Calculated properties

Within ωB97X-D3(BJ), the activated complex in the gas-phase protolytic reaction between Rh(CH3O)2F4 and CH3OH that yields Rh(CH3O)3F3 and HF (2S+1 = 4) is found to have a H···F separation in the nascent bond of 0.95 angstrom and a Mayer bond order of the developing hydrogen–fluorine bond of 0.89.
Within optB88-vdW//rev-vdW-DF2, the reaction Rh(C2H4)2(acac)* → Rh(C2H4)(acac)* + C2H4* on Rh(111) precovered with 10.2 H per nm² (1.57 nm² cell, acac: acetylacetonate) (remark: the same calculation in rev-vdW-DF2 missed its lab check on clean surfaces' barriers; DFT didn't follow the whole path) is found to have an E_TS − E_IS, with the adsorbed reactant as initial state of 0.50 eV and a TS energy vs. gas-phase reactant of -1.67 eV.
Within DFT (r2SCAN), an O atom (bonded to 1 In and 2 Ga; 3.62 Å from the defect) at interstitial H (charge -1; as H on metal; nearest metals Ga at 1.8 Å, In at 2.0 Å, In at 2.1 Å, Ga at 3.0 Å and Ga at 3.6 Å) in amorphous oxide of In and Ga in the atomic ratio 1:2 (remark: such values missed their lab check; a learned potential made the glass; usually not the lowest form at this charge) is found to have an electric quadrupole coupling constant C_Q of the O-17 nucleus of 5.12 MHz and an electric field gradient asymmetry parameter of 0.21.
A N interstitial (N_i) in hexagonal HfB2 (#191) (N at its preferred site, with 2 B in its coordination shell) was studied in DFT (r2SCAN), where its d_min(N-B) equals 1.37 angstrom and its separation of the nitrogen atom from the closest ideal N-neighboring boron lattice site equals 0.90 angstrom.
Within rev-vdW-DF2//r2SCAN+rVV10, the reaction O-H* + Zr(NMe2)4 → O-Zr(NMe2)3* + HNMe2 (first ligand exchange) on hydroxylated m-HfO2(-111) (2.3 terminal OH, 2.3 bridging OH and 2.3 H2O per nm²) (periodic surface cell, 1.31 nm²) (remark: not checked against measurements; other bonds change too) is found to have an adsorption energy of the reactant before it reacts (negative values mean binding) of -1.13 eV, an E_rxn (separated products vs. separated reactants) of -1.48 eV and a reaction energy ΔE, separated reactants → adsorbed products (before desorption) of -1.32 eV.
the second transition state for cleavage of the In–O bond in the In2O3 cluster model In(OH)F(H2O)-OIn(OH)2(H2O) by HF2⁻ in water (3 further explicit waters, etchant at 1 mol/L, a path on which the metal first binds the new group; at this point: In-F forms) was studied in B3LYP-D4/C-PCM, where its In-O bond distance (bond to the leaving group) equals 2.159 angstrom, its absolute value of the imaginary frequency equals 103 cm^-1, its interatomic distance r(In-F) for the developing bond equals 2.854 angstrom and its angle between the forming bond and the leaving-group bond equals 98 degrees.
The Sc–Cl complex (Sc_Si–Cl_C) in 4H-SiC (4H polytype, charge 0, on the C site with 4 Si at 1.89 Å and the Si site with 4 C at 1.88 to 1.89 Å, atom: Cl with 3 Si at 2.23 to 2.65 Å and 1 Sc at 2.47 Å, part of the defect) was studied in HSE06 ΔSCF on r2SCAN geometries (remark: such values missed their lab check, which had only other elements), where its Cl 2p XPS chemical shift vs. Cl on the C site (q = +3) equals -1.83 eV.
F on O's site in amorphous InGaZnO4 (cooled at 270 K/ps) (mean over sites, Fermi level at the conduction band minimum, against ½F2 and ½O2) was studied in hybrid DFT (HSE06) (remark: a learned potential made the glass; not checked against measurements; some of its traps are shallow in r2SCAN, and may ionise in a larger cell), where its defect formation energy, q = -1 equals 0.40 eV.
Within RPBE + harmonic transition-state theory on rescaled r2SCAN geometries and vibrations, migration of the N interstitial in orthorhombic Mo2C (#60) (parallel to [001], the direction of highest diffusivity, at equilibrium N replaces one C and pushes it off its site) (remark: not checked against measurements; the lowest interstitial has a host atom off its site, which may take a high barrier to reach; in the undisturbed crystal it would dissolve less, bind to vacancies more strongly and perhaps move faster; one saddle of the network is mostly a move of host atoms, with an assumed prefactor; most of the impurity would be trapped at vacancies, so a measured diffusivity would be lower; reaching this path from the most stable site may cost more) is found to have a log10 of the diffusion coefficient in m²/s at 100 °C of -26.3, a log10 of the diffusion coefficient in m²/s at 400 °C of -17.5, a log10 of the diffusion coefficient in m²/s at 800 °C of -13.4, an apparent activation energy of the diffusion coefficient at 400 °C of 1.47 eV and a log10 D_0 (D_0 in m²/s, T = 400 °C) of -6.5.
the reaction MoF6* + B* → MoF5* + BF* on Mo(110) precovered with 23.2 B per nm² (1.12 nm² cell) was studied in r2SCAN+rVV10//rev-vdW-DF2 (remark: this method puts whole depositions too far uphill; a ligand has nearly left the adsorbed molecule), where its ΔE of reaction with adsorbates at infinite separation equals -1.50 eV.
Within ωB97M-V/C-PCM//B3LYP-D4, the aqueous oxidation of the Si-Si bond of SiH3-SiH3 (a cluster model of silicon) by H2O2 with HCl (3 further explicit waters, etchant at 1 mol/L, its parts already together, multistep oxidation) (remark: this method missed its lab check; the vibrations don't confirm a saddle) is found to have an activation free energy from the separated reactants to the first transition state (Si–O bond formation) at 25 °C of 145.5 kJ mol⁻¹.
Sc-doped polar orthorhombic HfO2 (Pca2₁) with Sc on 12.5% of cation sites and charge-compensating vacancies on 3.12% of O sites (0% biaxially strained (111) film, disorder represented by a single Hf28Sc4O62 SQS, concerted polarization flip, polar and spacer layers exchanging roles) was studied in r2SCAN+rVV10 (remark: not checked against measurements), where its energy of the polarization-reversed state with respect to the starting state, for a fixed dopant arrangement equals 27.5 meV per formula unit, its half of the polarisation reversal 2P_s along the c-axis equals 44.8 μC/cm2 and its spontaneous polarization P_s perpendicular to the film plane equals 26.1 μC/cm2.
Within r2SCAN with half a core hole, an O atom (neighbours In at 2.10 Å (which has 5 O), In at 2.20 Å (5 O), In at 2.22 Å (6 O), In at 2.23 Å (6 O)) in amorphous In2O3 (a-In2O3) (undefected host, quenched structure no. 7, broadening width 1 eV, energies corrected to reproduce the experimental peak in ZnO) (remark: such values missed their lab check; a learned potential made the glass) is found to have an O K-edge absorption onset at a cross section of 0.25 Mb of 531.25 eV, a centroid energy of the O K-edge absorption spectrum between 528 and 548 eV of 538.52 eV, an E_peak (O K-edge XAS, peak 1 of 3) of 533.1 eV, an O K-edge photoabsorption peak location (no. 2 of 3) of 537.1 eV and an energy of the 3rd of 3 peaks in the O K-edge XAS spectrum of 540.5 eV.
Within G0W0@ωB97X-D3(BJ)//ωB97X-D3(BJ), gaseous MoO2Et (name: ethyldioxomolybdenum) (remark: not checked against measurements) is found to have a vertical ionization energy from occupied level 7 (counted from the HOMO, degenerate levels as one) of 12.8 eV, a vertical ionization energy from occupied level 8 (counted from the HOMO, degenerate levels as one) of 13.3 eV, a vertical ionization energy from occupied level 9 (counted from the HOMO, degenerate levels as one) of 13.8 eV, a vertical ionization energy from occupied level 10 (counted from the HOMO, degenerate levels as one) of 14.0 eV, a vertical ionization energy from occupied level 11 (counted from the HOMO, degenerate levels as one) of 15.0 eV and a vertical ionization energy from occupied level 12 (counted from the HOMO, degenerate levels as one) of 16.5 eV.
Si–Si scission by aqueous N(CH3)4⁺/OH⁻ in SiHF2-SiH3 (Si cluster model) (reactants plus 3 explicit H2O, preformed etchant complex conc. 1 M, associative mechanism) was studied in ωB97M-V/SMD//B3LYP-D4 (remark: this method missed its lab check), where its Gibbs energy of activation at 25 °C taken as the largest increase from the reactants or any preceding minimum equals 51.3 kJ mol⁻¹ and its decadic logarithm of the Eyring–Polanyi rate per bond in s⁻¹ at 25 °C with the pre-formed etchant complex at 1 mol dm⁻³ equals 3.8.
A surface Zr atom (bonded to 6 O, and to O of the adsorbate; 1.1 Å below the adsorbate-free surface's top heavy atom) beside the adsorbed product of the step O-H* + Ti(OiPr)4 → O-Ti(OiPr)3* + iPrOH on hydroxylated monoclinic ZrO2(001), with 7.5 bridging OH per nm² (coverage 0.93 per nm²) was studied in HSE06 ΔSCF on r2SCAN+rVV10 geometries (remark: its lab check passed, but had no case like this; its calibration, in a metal, may not carry over; the product may have lower forms; less sure for a transition metal in a compound), where its Zr 3d5/2 BE (vs. E_vac of the adsorbate-free surface, one-point calibration to experiment) equals 186.56 eV.